DFT results

r²SCAN run on YbCu(100) surface (space group #62), Cu termination above Yb finished: specific surface energy = 1.26 J m⁻²